Simulation summary

formula & symmetry & case & theory & remark & result & lab value \\
\hline
orthorhombic ordered BaGa$_{1.5}$Al$_{0.5}$ & Fmmm, No. 69 & $\mathrm{Zr_{Ba}}$ center (next to 4 Al and 8 Ga), 1 of 8 replaced & PBEsol & - & substitution energy 1.27 eV & - \\
tetragonal ErSiTi & P4/nmm, No. 129 & - & PBEsol+DMFT & - & largest screened d-shell local moment in the paramagnetic phase 0.291 Bohr magnetons; highest instantaneous on-site magnetic moment of the d electrons 1.654 Bohr magnetons; effective mass enhancement 1.203 & - \\
hexagonal AlC$_2$V$_3$ & P6$_3$/mmc, No. 194 & $\mathrm{B_{C}}$ center, 1 of 16 replaced & SOGGA & - & substitution energy 0.44 eV & - \\
tetragonal Fe$_4$Ir & I4/m, No. 87 & (110) surface, 4.6-Å-thick slab & r2SCAN & - & net magnetic moment μ 2.62 μ_B/atom & - \\
cubic Sc$_2$Se$_4$Zn & Fd$\bar{3}$m, No. 227 & - & PBEsol & - & volume per atom 23.2 A^3/atom & - \\
Zr3Co2Cu3 & P31m & neutral Cu-on-Zr antisite, 24-atom cell & r2SCAN & - & density of states within about 0.4 eV of the Fermi energy 0.718 states/eV per atom & - \\
CsRu2As2 & I4/mmm & - & r2SCAN & - & a 4.064 Å; length of lattice vector c 14.75 Å & - \\
NbMoN2 & P63/mmc & (11-20) surface, 4.3 Å film & PET-MAD-S 1.6 (machine-learned potential) & - & E$_{surf}$ 2.81 J/m² & - \\
GaHf$_2$Ni$_4$Zn & - & film with its surfaces parallel to the (10$\bar{1}$0) planes, ca. 10 Å thick, outermost nickel exchanged for cobalt & r2SCAN & doubtful & work function Φ 3.71 eV & - \\
Ga5As4Sb & I-4 & Zn substituting for Ga (next to 4 As), 1 in 20 & LDA & doubtful: it includes the strain energy of another functional's geometry & substitution energy 0.47 eV & - \\
Ti6RuFe & I4/mmm & - & PBEsol & - & formation energy per atom -0.27 eV atom⁻¹ & - \\
hexagonal AgInTi & P6$_3$/mmc, No. 194 & (11$\bar{2}$0) surface, 4.6-Å-thick slab & r2SCAN & - & E$_{surf}$ 1.02 J/m² & - \\
orthorhombic Co$_5$GaNi$_2$ & Amm2, No. 38 & $\mathrm{Si_{Ga}}$ center, 1 of 4 replaced & PBEsol & - & substitution energy -0.89 eV & - \\
orthorhombic Ca$_3$Ga$_2$Ge$_2$ & Immm, No. 71 & - & PBEsol & - & density of states within about 0.4 eV of the Fermi energy 0.306 states/eV per atom & - \\
trigonal As$_2$SiTi$_3$Zr$_3$ & P31m, No. 157 & $\mathrm{P_{As}}$ center, 1 of 6 replaced & HISS & - & density of states within about 0.4 eV of the Fermi energy 0.312 states/eV per atom & - \\
HfZrTi2Te8 & C2/m & - & rev-vdW-DF2 & - & formation energy per atom -0.78 eV atom⁻¹ & - \\
hexagonal Al$_6$CaPt$_4$ & P$\bar{6}$m2, No. 187 & $\mathrm{Ge_{Al}}$ center (5-fold site), 1 of 18 replaced & optB88-vdW & doubtful: it includes the strain energy of another functional's geometry & substitution energy 1.24 eV & - \\
monoclinic SeSn & P2$_1$/m, No. 11 & - & EV93 & - & hole effective mass m$_h$* harmonically averaged over directions 0.138 m0 & SeSn (orthorhombic, distorted NaCl, Pnma): hole mass 0.15 m_e \\
trigonal Ba$_2$HN & P$\bar{3}$m1, No. 164 & (11$\bar{2}$0) surface, 7.7-Å-thick slab & PET-OMAD-S (machine-learned potential) & - & E$_{surf}$ 0.34 J/m² & - \\
trigonal C$_2$Ge$_2$TiV$_3$ & P3m1, No. 156 & neutral $\mathrm{Ge_{V}}$ center (site 2 of 3), 32-atom cell, μ$_i$ = μ$_i$(pure element) & PBEsol & - & E$_{form}$ 4.46 eV & - \\
tetragonal ordered Ca$_3$Ga$_{0.5}$Al$_{0.5}$ & I4/mmm, No. 139 & (100) surface, 13.1-Å-thick slab & HSE06 & - & calculated band gap 0.00 eV & - \\
triclinic CuO$_6$Y$_3$ & P$\bar{1}$, No. 2 & - & SevenNet-l3i5 (machine-learned potential) & - & bulk modulus B$_0$ 136 GPa & - \\
tetragonal O$_2$Tb$_2$Te & I4/mmm, No. 139 & (101) surface, 7.4-Å-thick slab & PBEsol & - & E$_{surf}$ 0.91 J/m² & - \\
monoclinic CaCs$_2$Se$_2$ & C2/c, No. 15 & $\mathrm{S_{Se}}$ center, 1 of 12 replaced & HSE06 & - & a 10.89 Å; b 14.30 Å; length of lattice vector c 7.360 Å; ⟨d⟩ from the doped site to its 2 NNs 2.711 Å; relative change in volume per atom -0.839 % & - \\